Relaxed structures from a DFT study of interstitial O near the interface of ZrO2/SiO2 on Si(001)

They can include metastable forms and reference structures, such as a clean host or a free molecule. Learned potentials proposed many of the starting structures, and made any amorphous part.

A periodic cell (H4O131Si122Zr33, charge +2), relaxed in r2SCAN:
290
Lattice="10.8885 0 0 0 10.8885 0 1.0815 -0.3679 38.1182" pbc="T T T"
O 3.062 8.244 0.009
O 2.98 2.821 0.126
O 8.367 8.129 0.291
Si 9.51 9.279 0.268
Si 1.698 1.825 0.376
Si 2.042 7.029 0.373
Si 4.147 9.392 0.427
Si 7.227 6.988 0.474
Si 7.523 1.819 0.586
Si 9.209 3.593 0.613
Si 4.162 3.829 0.638
Si 2.88 0.089 1.623
Si 0.29 8.149 1.583
Si 8.518 0.035 1.734
Si 8.329 5.391 1.817
Si 3.024 5.49 1.843
Si 5.671 8.205 1.775
Si 5.771 2.71 1.907
Si 0.156 2.79 1.851
Si 9.811 6.799 3.014
Si 1.573 9.561 3.008
Si 4.291 1.329 3.088
Si 1.566 4.163 3.136
Si 7.075 9.58 3.067
Si 9.834 1.319 3.195
Si 4.378 6.839 3.182
Si 7.011 4.136 3.266
Si 2.947 8.228 4.442
Si 8.438 8.173 4.413
Si 0.29 -0.036 4.522
Si 5.676 -0.003 4.472
Si 2.95 2.742 4.453
Si 8.429 2.719 4.518
Si 0.22 5.501 4.505
Si 5.675 5.492 4.603
Si 1.624 1.375 5.843
Si 7.027 1.372 5.825
Si 1.598 6.862 5.814
Si 4.319 9.543 5.84
Si 9.771 9.511 5.824
Si 4.284 4.094 5.851
Si 9.777 4.104 5.857
Si 7.091 6.855 5.858
Si 2.979 0.029 7.229
Si 8.4 0.002 7.173
Si 0.252 2.734 7.215
Si 5.673 2.739 7.194
Si 2.937 5.485 7.191
Si 8.417 5.462 7.233
Si 0.235 8.173 7.214
Si 5.695 8.192 7.219
Si 9.743 1.367 8.536
Si 4.345 1.394 8.574
Si 1.598 4.128 8.552
Si 7.025 4.092 8.555
Si 4.323 6.811 8.552
Si 9.773 6.824 8.586
Si 1.596 9.537 8.552
Si 7.06 9.558 8.56
Si 5.721 0.037 9.933
Si 11.083 -0.015 9.901
Si 8.371 2.713 9.924
Si 2.988 2.795 9.908
Si 5.673 5.449 9.938
Si 11.125 5.456 9.947
Si 2.975 8.187 9.922
Si 8.396 8.185 9.947
Si 1.592 1.387 11.13
Si 9.709 4.097 11.249
Si 4.382 9.542 11.248
Si 4.345 4.109 11.343
Si 1.609 6.83 11.274
Si 7.015 6.825 11.283
Si 9.729 9.545 11.33
Si 7.048 1.367 11.351
Si 2.995 0.093 12.478
Si 11.085 2.664 12.505
Si 5.702 2.734 12.741
Si 2.984 5.522 12.673
Si 8.363 5.465 12.655
Si 5.704 8.193 12.701
Si 11.131 8.176 12.651
Si 8.347 -0.034 12.768
Si 1.546 4.056 13.77
Si 1.694 9.607 13.799
Si 4.304 1.315 14.007
Si 9.806 1.328 13.981
Si 9.757 6.82 13.999
Si 7.035 4.127 14.099
Si 4.267 6.934 14.097
Si 7.016 9.493 14.221
Si 2.636 2.531 15.142
Si 0.575 0.18 15.236
Si 10.969 5.194 15.162
Si 8.751 2.965 15.276
Si 3.292 8.777 15.302
Si 5.117 10.412 15.332
Si 5.855 5.775 15.391
Si 8.259 7.855 15.534
O 1.579 1.394 15.649
O 9.875 4.082 15.721
O 7.074 6.772 15.802
H 0.884 5.824 16.227
O 3.057 3.357 16.459
O 8.192 2.182 16.579
O 11.211 10.223 16.604
H 5.408 -0.045 16.727
O 2.486 8.624 16.735
O 5.082 5.444 16.771
O 8.927 8.126 16.995
Si 1.289 9.345 17.606
O 6.485 3.602 17.865
Si 2.583 3.396 18.02
O 10.022 5.922 17.987
Si 7.851 2.749 18.074
O 1.061 3.997 18.102
Si 5.309 4.67 18.179
Si 9.782 7.505 18.255
O 11.228 8.234 18.277
O 9.225 3.495 18.535
O 2.662 1.899 18.585
O 3.828 4.215 18.685
Si 10.499 4.522 18.693
O 1.989 10.264 18.718
O 7.396 1.56 19.03
O 5.943 5.6 19.328
Si 2.071 0.764 19.567
O 8.977 7.743 19.651
O 0.569 1.261 19.926
O 6.633 10.113 20
O 10.737 4.805 20.246
Si 7.518 0.568 20.297
O 9.118 0.281 20.425
O 2.961 0.575 20.886
Si 6.383 5.226 20.852
Si 10.373 1.038 21.088
O 7.832 4.57 21.082
Si 9.187 8.029 21.25
Zr 5.956 8.845 21.358
O 5.298 4.171 21.468
O 6.365 6.694 21.548
O 10.393 8.976 21.54
O 7.086 1.217 21.698
O 3.26 5.76 21.711
O 10.018 2.433 21.894
Zr 9.717 4.487 21.871
O 4.107 8.242 21.916
O 9.319 6.63 22.108
O 7.856 8.636 22.061
O 2.868 3.146 22.178
Si 3.904 4.369 22.234
O 1.519 7.66 22.214
O 11.003 0.287 22.38
Si 2.998 7.179 22.43
O 5.308 10.341 22.623
Zr 3.172 1.031 22.818
O 11.304 4.84 23.178
Zr 0.662 9.222 23.161
O 2.547 9.959 23.333
Zr 7.58 6.673 23.389
Zr 6.583 0.87 23.602
O 4.899 1.99 23.656
O 1.601 1.814 23.782
O 3.86 4.594 23.889
O 6.465 5.042 23.889
Zr 10.421 1.539 24.024
O 8.859 4.89 23.972
O 8.409 2.017 24.053
O 3.329 7.205 24.099
O 5.87 7.652 24.089
Zr 1.851 3.838 24.193
Zr 4.405 9.216 24.201
O 11.457 7.839 24.747
Zr 10.424 6.03 24.809
O 8.731 7.481 24.846
O 10.632 10.608 24.81
O 6.232 10.154 24.939
O 3.707 0.327 25.131
Zr 7.515 3.639 25.105
Zr 5.02 5.954 25.056
O 10.977 3.116 25.294
O 1.38 5.476 25.542
O 6.587 1.688 25.619
Zr 4.535 2.231 25.798
O 2.703 3.036 25.954
O 5.589 4.033 26.014
Zr 2.126 7.319 26.109
O 3.712 8.766 26.114
O 6.7 6.287 26.402
O 3.756 6.037 26.614
O 8.586 9.781 26.591
O 9.773 6.009 26.689
Zr 6.785 -0.229 26.833
Zr 8.289 7.609 26.859
Zr 10.503 10.428 26.885
O 1.462 0.807 26.969
O 7.999 3.765 27.008
O 1.276 9.142 26.977
Zr 3.018 10.477 26.998
O 9.916 1.486 27.09
Zr 0.92 2.76 27.196
O 4.71 0.885 27.427
O 6.483 8.823 27.668
Zr 6.494 4.926 27.986
O 9.972 7.972 28.109
O 1.858 6.865 28.166
O 7.273 1.131 28.281
O 10.386 3.944 28.306
O 2.237 3.767 28.414
Zr 8.894 2.494 28.512
O 4.889 3.668 28.537
Zr 3.348 5.48 28.611
O 8.011 6.214 28.661
Zr 9.951 5.892 28.864
O 5.203 6.395 28.979
O 2.79 9.674 28.983
O 10.594 10.358 29
Zr 0.827 8.538 29.105
Zr 5.587 1.869 29.277
O 11.712 1.893 29.501
O 7.295 3.484 29.509
Zr 5.8 8.331 29.528
O 5.396 10.49 29.773
O 3.689 1.503 29.986
Zr 2.298 2.962 30.315
O 11.03 6.986 30.267
O 9.198 1.861 30.437
O 2.828 5.132 30.501
O 7.42 8.275 30.545
Zr 3.589 10.358 30.649
Zr 10.848 0.498 30.747
O 9.547 4.652 30.908
O 0.934 9.393 31.029
O 4.443 8.489 31.069
O 5.851 2.44 31.316
Zr 7.903 3.256 31.526
O 1.906 0.889 31.76
O 1.044 3.687 31.853
O 3.506 3.38 32.145
Si 10.573 4.519 32.136
Si 7.708 8.461 32.123
O 7.066 4.971 32.195
Zr 11.166 7.91 32.301
O 2.423 7.217 32.429
O 9.17 7.912 32.424
O 9.854 0.114 32.488
Si 4.808 2.549 32.547
O 7.427 9.996 32.536
Zr 2.523 5.185 32.612
O 7.796 1.761 32.839
O 11.225 5.844 32.784
O 6.506 7.619 32.922
O 3.138 9.83 32.874
O 4.228 1.092 32.986
Si 8.381 0.292 33.128
Si 2.702 0.475 33.13
Zr 4.082 7.98 33.136
O 4.75 5.948 33.158
Si 6.399 5.966 33.243
O 9.77 3.633 33.276
O 5.46 3.276 33.84
O 11.258 8.753 34.128
O 1.923 0.809 34.48
O 2.424 5.218 34.603
O 7.265 5.866 34.633
O 8.223 0.138 34.766
Si 10.002 3.488 34.913
O 3.439 7.626 35.029
O 11.522 2.922 35.28
O 3.498 2.594 35.43
Si 5.109 2.873 35.366
O 9.301 7.52 35.435
O 8.823 2.565 35.499
O 9.685 4.959 35.502
Si 10.803 8.168 35.541
Si 1.979 2.003 35.574
Si 8.529 6.108 35.618
Si 2.459 6.465 35.621
O 6.189 1.708 35.727
Si 7.795 1.337 35.755
O 11.855 7.016 35.968
O 5.373 4.216 36.314
O 10.837 9.247 36.812
O 1.961 1.344 37.075
O 2.882 5.884 37.104
O 7.894 6.09 37.126
O 8.079 0.861 37.282
H 5.87 9.578 37.327
H 10.772 3.669 37.411
O 6.217 3.812 37.46

A periodic cell (H4O131Si122Zr33, charge -1, net moment 1 μB), relaxed in r2SCAN:
290
Lattice="10.8885 0 0 0 10.8885 0 1.0815 -0.3679 38.1182" pbc="T T T"
Si 2.123 7 0.335
Si 1.745 1.73 0.396
O 3.017 2.727 0.385
Si 4.131 3.909 0.399
O 8.463 8.187 0.351
Si 9.605 9.344 0.368
Si 4.217 9.368 0.43
Si 7.396 6.969 0.515
Si 7.592 1.842 0.574
Si 9.312 3.576 0.633
Si 2.951 0.038 1.648
Si 0.381 8.131 1.602
Si 5.75 8.163 1.747
Si 8.547 0.065 1.79
Si 5.791 2.806 1.763
Si 3.085 5.477 1.843
Si 0.21 2.722 1.871
Si 8.454 5.375 1.863
Si 4.375 1.372 3.022
Si 1.653 9.528 3.043
Si 1.626 4.134 3.123
Si 9.906 6.796 3.054
Si 7.115 9.562 3.076
Si 7.052 4.121 3.234
Si 4.439 6.826 3.177
Si 9.874 1.312 3.252
Si 5.72 0.016 4.442
Si 3.017 2.726 4.432
Si 8.495 8.165 4.417
Si 8.457 2.719 4.525
Si 0.299 5.474 4.515
Si 3.02 8.204 4.461
Si 0.347 10.827 4.535
Si 5.735 5.475 4.59
Si 1.685 1.366 5.84
Si 7.072 1.357 5.834
Si 4.338 4.079 5.848
Si 1.665 6.838 5.833
Si 9.823 9.495 5.843
Si 4.377 9.552 5.839
Si 9.82 4.098 5.863
Si 7.142 6.843 5.86
Si 3.025 0.019 7.227
Si 8.448 -0.01 7.174
Si 0.299 2.72 7.204
Si 5.716 2.724 7.193
Si 2.996 5.463 7.197
Si 8.463 5.454 7.235
Si 0.287 8.15 7.217
Si 5.747 8.189 7.208
Si 9.792 1.355 8.54
Si 4.386 1.384 8.584
Si 1.642 4.111 8.556
Si 7.068 4.079 8.559
Si 4.372 6.805 8.555
Si 9.818 6.809 8.599
Si 1.641 9.524 8.557
Si 7.108 9.546 8.569
Si 5.762 0.024 9.928
Si 11.125 -0.031 9.898
Si 8.413 2.7 9.915
Si 3.025 2.78 9.91
Si 5.714 5.436 9.931
Si 11.164 5.435 9.946
Si 3.017 8.172 9.918
Si 8.438 8.172 9.948
Si 1.624 1.376 11.143
Si 4.38 4.1 11.347
Si 9.744 4.078 11.258
Si 1.646 6.813 11.277
Si 7.053 6.808 11.289
Si 4.415 9.536 11.252
Si 9.77 9.531 11.337
Si 7.086 1.356 11.351
Si 3.028 0.079 12.472
Si 11.112 2.647 12.503
Si 8.393 5.444 12.646
Si 11.167 8.157 12.646
Si 5.736 2.721 12.733
Si 3.016 5.508 12.673
Si 5.731 8.18 12.685
Si 8.382 -0.045 12.76
Si 1.575 4.037 13.779
Si 1.722 9.597 13.805
Si 4.332 1.307 14.007
Si 9.826 1.319 13.996
Si 9.781 6.801 13.998
Si 7.062 4.112 14.11
Si 4.299 6.927 14.1
Si 7.044 9.477 14.21
Si 2.662 2.508 15.137
Si 0.596 0.164 15.221
Si 10.983 5.172 15.154
Si 8.765 2.947 15.283
Si 3.322 8.773 15.299
Si 5.146 10.395 15.316
Si 5.877 5.766 15.373
Si 8.275 7.841 15.508
O 1.61 1.368 15.651
O 9.893 4.063 15.74
O 7.096 6.758 15.818
H 0.893 5.807 16.222
O 3.06 3.32 16.476
O 8.207 2.164 16.599
O 11.228 10.224 16.606
H 5.437 -0.064 16.712
O 5.083 5.432 16.749
O 2.525 8.651 16.751
O 8.952 8.135 16.967
Si 1.31 9.355 17.607
O 6.464 3.578 17.841
Si 2.569 3.388 18.027
O 10.014 5.928 17.99
Si 7.833 2.739 18.082
O 1.046 3.995 18.101
Si 5.3 4.661 18.156
Si 9.793 7.519 18.234
O 11.251 8.225 18.261
O 9.2 3.504 18.549
O 2.628 1.911 18.643
O 3.816 4.22 18.676
Si 10.483 4.524 18.69
O 1.973 10.275 18.745
O 7.359 1.578 19.069
O 5.95 5.584 19.3
Si 2.031 0.766 19.612
O 8.98 7.787 19.62
O 11.401 1.243 19.947
O 6.55 10.142 20.059
O 10.727 4.806 20.242
Si 7.444 0.593 20.351
O 9.046 0.305 20.474
Si 6.353 5.251 20.843
O 2.899 0.595 20.946
Si 10.316 1.056 21.115
O 7.797 4.589 21.101
Si 9.163 8.069 21.222
O 5.237 4.22 21.45
Zr 5.876 8.873 21.432
O 6.334 6.736 21.495
O 10.366 9.014 21.53
O 3.179 5.796 21.67
O 4.007 8.262 21.707
O 7 1.231 21.751
O 9.978 2.464 21.908
Zr 9.702 4.523 21.874
O 7.837 8.658 22.047
O 9.292 6.659 22.062
O 2.828 3.174 22.193
Si 3.841 4.421 22.212
O 1.453 7.694 22.216
O 10.93 0.306 22.412
Si 2.946 7.236 22.369
O 5.184 10.386 22.692
Zr 3.159 1.072 22.882
O 11.269 4.88 23.197
Zr 11.496 9.244 23.182
Zr 7.563 6.737 23.343
O 2.495 9.982 23.385
Zr 6.483 0.884 23.674
O 4.854 2.046 23.704
O 1.54 1.836 23.785
O 6.426 5.132 23.801
O 3.788 4.691 23.852
O 8.82 4.907 23.949
O 3.302 7.296 24.044
O 5.818 7.748 23.966
Zr 10.364 1.553 24.054
O 8.34 2.01 24.054
Zr 1.825 3.849 24.202
Zr 4.326 9.303 24.303
O 8.697 7.484 24.835
O 11.401 7.828 24.757
O 10.577 10.613 24.817
Zr 10.36 6.012 24.866
Zr 7.448 3.657 25.009
Zr 4.972 6.03 24.978
O 6.181 10.144 25.014
O 3.679 0.366 25.207
O 10.919 3.157 25.287
O 1.321 5.483 25.594
O 6.512 1.695 25.667
O 5.56 4.095 25.845
O 2.662 3.045 25.926
Zr 4.517 2.255 26.041
Zr 2.064 7.335 26.119
O 3.65 8.767 26.18
O 6.607 6.331 26.35
O 3.713 6.052 26.564
O 8.529 9.75 26.607
O 9.658 6.023 26.736
O 7.971 3.783 26.906
Zr 8.223 7.611 26.858
Zr 10.429 10.454 26.905
Zr 6.695 10.61 26.932
O 1.416 0.815 26.96
O 1.179 9.126 27.018
O 9.867 1.519 27.055
Zr 2.928 10.443 27.124
Zr 0.845 2.754 27.196
O 4.734 0.653 27.491
Zr 6.383 4.795 27.811
O 6.495 8.758 27.85
O 4.889 3.299 28.049
O 7.296 1.131 28.233
O 1.806 6.885 28.174
O 9.833 7.934 28.208
O 10.309 4.005 28.342
O 2.211 3.669 28.372
Zr 8.861 2.507 28.53
Zr 3.169 5.428 28.551
O 7.756 6.302 28.68
Zr 9.749 5.901 28.979
O 5.115 6.058 28.976
O 10.497 10.361 28.969
O 2.71 9.707 29.074
Zr 11.59 8.524 29.169
Zr 5.568 1.778 29.299
O 11.562 1.877 29.445
O 7.203 3.511 29.422
Zr 6.02 7.8 29.577
O 5.604 -0.203 29.949
O 3.585 1.468 29.862
Zr 2.161 2.884 30.334
O 10.925 6.917 30.277
O 9.1 1.897 30.428
O 2.775 4.995 30.414
Zr 3.828 10.346 30.646
Zr 10.709 0.477 30.776
O 7.383 7.93 30.923
O 4.59 8.383 30.884
O 9.307 4.697 30.988
O 11.498 9.371 31.047
O 5.632 2.683 31.187
Zr 7.693 3.248 31.514
O 11.735 3.779 31.667
O 1.655 0.915 31.823
O 3.243 3.245 32.242
Si 10.416 4.555 32.162
O 9.591 0 32.402
O 2.193 7.294 32.361
O 4.191 0.915 32.458
Si 4.649 2.505 32.483
O 6.966 4.806 32.483
Zr 2.403 5.231 32.547
Zr 11.073 7.954 32.453
Si 7.587 8.231 32.501
O 7.545 1.615 32.616
O 4.295 5.903 32.604
O 3.062 9.751 32.669
O 11.049 5.877 32.817
O 9.099 7.871 32.807
O 7.212 9.782 32.824
Si 2.69 0.408 32.994
Zr 4.065 7.781 32.962
Si 8.156 0.215 33.117
O 6.422 7.316 33.327
O 9.838 3.603 33.38
O 5.343 2.849 33.83
Si 6.637 5.679 33.787
O 11.362 8.932 34.211
O 2.427 0.89 34.485
O 2.314 5.319 34.557
O 8.058 5.786 34.562
O 8.167 0.335 34.749
O 5.634 5.027 34.863
O 3.69 7.543 34.934
Si 10.345 3.49 34.956
O 11.847 2.894 35.19
Si 5.338 3.457 35.415
Si 2.35 2.111 35.572
Si 2.644 6.492 35.593
O 9.257 2.546 35.653
O 3.706 2.963 35.652
O 10.244 4.952 35.658
Si 9.061 6.064 35.748
O 9.668 7.547 35.677
Si 11.075 8.355 35.67
Si 7.975 1.563 35.779
O 6.597 2.363 35.783
O 1.336 7.323 36.105
O 10.995 9.416 36.949
O 2.179 1.325 37.022
O 5.482 4.073 37.063
O 3.036 5.835 37.064
O 8.24 5.952 37.17
O 8.17 0.888 37.264
H 5.94 9.582 37.344
H 10.959 3.653 37.47
O 4.206 7.867 38.107

A periodic cell (H4O131Si122Zr33, charge -1, net moment 1 μB), relaxed in r2SCAN:
290
Lattice="10.8885 0 0 0 10.8885 0 1.0815 -0.3679 38.1182" pbc="T T T"
O 2.907 2.715 0.191
Si 4.077 3.852 0.289
O 8.407 8.158 0.286
Si 9.558 9.309 0.348
Si 1.652 1.705 0.443
Si 2.076 7.037 0.36
Si 4.177 9.384 0.442
Si 7.318 6.978 0.54
Si 7.575 1.806 0.589
Si 9.263 3.571 0.644
Si 2.899 0.042 1.65
Si 0.331 8.14 1.576
Si 5.735 2.791 1.667
Si 3.084 5.458 1.733
Si 8.54 0.04 1.77
Si 8.4 5.382 1.846
Si 5.706 8.184 1.761
Si 0.171 2.744 1.892
Si 4.341 1.382 3.002
Si 9.868 6.797 3.04
Si 1.604 9.523 3.037
Si 1.625 4.154 3.096
Si 4.402 6.799 3.145
Si 7.092 9.57 3.079
Si 9.843 1.301 3.247
Si 6.99 4.105 3.185
Si 5.688 0.026 4.417
Si 2.992 2.737 4.405
Si 2.981 8.183 4.422
Si 8.467 8.165 4.401
Si 8.405 2.712 4.484
Si 0.284 5.483 4.48
Si 0.318 10.828 4.529
Si 5.703 5.466 4.559
Si 1.664 1.371 5.82
Si 7.037 1.361 5.821
Si 4.31 4.081 5.834
Si 9.79 4.095 5.816
Si 1.633 6.842 5.822
Si 7.113 6.836 5.835
Si 4.344 9.543 5.801
Si 9.792 9.495 5.834
Si 3.003 0.016 7.197
Si 8.416 -0.007 7.154
Si 0.268 2.724 7.169
Si 5.689 2.728 7.176
Si 2.968 5.466 7.176
Si 8.444 5.451 7.202
Si 0.26 8.154 7.201
Si 5.718 8.189 7.175
Si 9.768 1.359 8.518
Si 1.612 4.112 8.533
Si 7.048 4.082 8.538
Si 4.347 6.808 8.533
Si 1.619 9.528 8.539
Si 7.079 9.545 8.547
Si 4.362 1.38 8.564
Si 9.793 6.807 8.579
Si 5.739 0.024 9.909
Si 11.103 -0.024 9.875
Si 8.394 2.704 9.894
Si 2.999 2.781 9.883
Si 5.695 5.442 9.906
Si 11.142 5.438 9.927
Si 2.996 8.177 9.897
Si 8.414 8.174 9.924
Si 1.603 1.379 11.125
Si 9.725 4.081 11.243
Si 4.394 9.539 11.239
Si 7.068 1.359 11.332
Si 4.36 4.104 11.321
Si 1.626 6.818 11.26
Si 7.032 6.812 11.271
Si 9.75 9.535 11.315
Si 3.006 0.083 12.454
Si 11.097 2.653 12.488
Si 8.376 5.452 12.629
Si 11.149 8.166 12.627
Si 8.367 -0.04 12.743
Si 5.718 2.726 12.709
Si 3.001 5.513 12.653
Si 5.715 8.183 12.671
Si 1.564 4.041 13.765
Si 1.703 9.604 13.797
Si 4.315 1.312 13.986
Si 9.813 1.325 13.984
Si 9.767 6.81 13.982
Si 7.045 4.118 14.092
Si 4.285 6.928 14.089
Si 7.033 9.481 14.198
Si 2.655 2.514 15.123
Si 10.97 5.179 15.131
Si 0.585 0.178 15.214
Si 8.754 2.959 15.262
Si 3.308 8.778 15.282
Si 5.13 10.4 15.295
Si 5.869 5.772 15.359
Si 8.267 7.846 15.502
O 1.599 1.382 15.651
O 9.878 4.076 15.732
O 7.088 6.763 15.814
H 0.876 5.811 16.206
O 3.069 3.32 16.468
O 8.204 2.185 16.592
O 11.223 10.246 16.612
H 5.413 -0.057 16.694
O 2.518 8.663 16.746
O 5.091 5.439 16.75
O 8.94 8.126 16.975
Si 1.307 9.37 17.599
O 6.487 3.605 17.876
Si 2.588 3.391 18.016
O 10.034 5.936 18.007
Si 7.854 2.756 18.074
O 1.067 3.998 18.109
Si 5.309 4.68 18.157
Si 9.797 7.526 18.233
O 11.245 8.249 18.269
O 2.654 1.917 18.645
O 9.224 3.507 18.554
O 3.83 4.225 18.676
Si 10.505 4.528 18.689
O 1.978 10.279 18.751
O 7.394 1.591 19.067
O 5.939 5.612 19.314
Si 2.056 0.772 19.609
O 8.994 7.776 19.64
O 11.433 1.263 19.963
O 6.59 10.156 20.047
Si 7.485 0.608 20.342
O 10.742 4.798 20.25
O 9.082 0.299 20.471
Si 6.364 5.26 20.843
O 2.925 0.599 20.948
Si 10.344 1.054 21.119
O 7.813 4.61 21.104
Si 9.187 8.055 21.238
Zr 5.929 8.887 21.408
O 5.268 4.217 21.466
O 6.341 6.735 21.527
O 10.384 9.007 21.551
O 7.05 1.242 21.749
O 3.223 5.802 21.69
O 9.986 2.452 21.923
Zr 9.715 4.511 21.869
O 4.069 8.282 21.858
O 9.32 6.654 22.099
O 7.854 8.65 22.058
O 2.855 3.179 22.209
Si 3.876 4.42 22.233
O 1.497 7.706 22.217
O 10.958 0.306 22.42
Si 2.978 7.225 22.412
O 5.242 10.396 22.671
Zr 3.19 1.077 22.879
O 11.285 4.839 23.202
Zr 11.53 9.253 23.183
Zr 7.573 6.705 23.366
O 2.528 9.993 23.402
Zr 6.513 0.913 23.666
O 4.88 2.048 23.718
O 1.573 1.83 23.796
O 3.823 4.682 23.875
O 6.445 5.098 23.856
O 8.836 4.896 23.97
O 5.85 7.703 24.049
Zr 10.392 1.566 24.055
O 8.364 2.035 24.095
O 3.309 7.263 24.084
Zr 1.859 3.841 24.22
Zr 4.377 9.269 24.257
O 11.42 7.837 24.743
Zr 10.388 6.018 24.836
O 10.597 10.633 24.838
O 8.701 7.47 24.86
Zr 5 6.003 25.034
O 6.227 10.157 24.97
Zr 7.481 3.666 25.087
O 3.725 0.359 25.227
O 10.963 3.127 25.326
O 1.355 5.484 25.562
O 6.542 1.692 25.703
O 5.576 4.086 25.935
O 2.701 3.038 25.953
Zr 4.558 2.267 26.109
Zr 2.088 7.331 26.094
O 3.685 8.747 26.145
O 6.664 6.274 26.397
O 3.717 6.032 26.593
O 8.563 9.743 26.63
O 9.738 5.995 26.711
Zr 8.251 7.583 26.885
Zr 10.46 10.44 26.916
Zr 6.739 10.619 26.889
O 1.451 0.805 26.996
O 7.979 3.745 27
O 1.218 9.126 26.991
O 9.904 1.498 27.129
Zr 2.983 10.441 27.053
Zr 0.901 2.747 27.229
O 4.752 0.671 27.534
O 6.44 8.765 27.704
Zr 6.435 4.832 27.932
O 4.976 3.259 28.184
O 1.809 6.866 28.16
O 9.901 7.931 28.17
O 7.317 1.055 28.332
O 2.303 3.676 28.405
O 10.378 3.946 28.354
Zr 8.867 2.485 28.568
Zr 3.218 5.484 28.586
O 7.922 6.171 28.658
Zr 9.875 5.88 28.928
O 5.14 6.214 28.968
O 2.742 9.637 29.015
O 10.549 10.35 29.014
Zr 11.648 8.526 29.145
Zr 5.618 1.707 29.395
O 11.709 1.865 29.509
O 7.22 3.447 29.537
Zr 5.799 8.173 29.561
O 5.446 10.436 29.878
O 3.686 1.445 30.015
O 11.011 6.95 30.276
Zr 2.286 2.909 30.371
O 9.185 1.875 30.465
O 2.75 5.034 30.451
O 7.44 8.234 30.54
Zr 3.606 10.274 30.689
Zr 10.847 0.491 30.779
O 9.417 4.673 30.949
O 4.413 8.379 30.994
O 11.75 9.395 31.042
O 5.746 2.534 31.401
Zr 7.8 3.283 31.584
O 1.913 0.841 31.809
O 0.921 3.686 31.775
Si 7.726 8.449 32.119
Si 10.477 4.518 32.155
O 3.372 3.327 32.264
O 6.993 4.923 32.368
O 4.368 5.919 32.372
O 9.184 7.939 32.448
Zr 11.185 7.945 32.399
O 9.843 0.128 32.492
O 2.275 7.269 32.464
O 7.424 9.988 32.51
Zr 2.389 5.212 32.58
Si 4.737 2.603 32.69
O 7.745 1.74 32.831
O 11.111 5.847 32.795
O 3.24 9.779 32.808
O 6.58 7.569 32.916
Si 8.364 0.285 33.12
O 4.249 1.093 33.063
Si 2.761 0.397 33.159
Zr 4.125 7.761 33.176
O 9.754 3.622 33.334
Si 6.603 5.99 33.502
O 5.389 3.289 34.017
O 11.282 8.812 34.204
O 5.186 6.105 34.284
O 1.997 0.671 34.532
O 2.4 5.279 34.571
O 7.737 5.814 34.624
O 8.277 0.127 34.75
Si 10.078 3.438 34.959
O 3.314 7.741 35.015
O 11.564 2.777 35.268
O 8.83 2.582 35.519
Si 2.006 1.861 35.637
O 3.508 2.5 35.56
Si 5.121 2.811 35.554
O 9.968 4.909 35.625
Si 2.478 6.496 35.63
O 9.435 7.541 35.584
O 6.244 1.621 35.745
Si 10.903 8.245 35.65
Si 7.852 1.301 35.771
Si 8.823 6.066 35.757
O 11.905 7.055 36.073
O 5.444 3.818 36.81
O 10.927 9.328 36.897
O 1.921 1.2 37.126
O 2.97 5.881 37.071
O 8.063 5.963 37.199
O 8.209 0.8 37.266
H 10.87 3.613 37.449
H 5.909 9.603 37.359
O 4.176 7.885 38.088
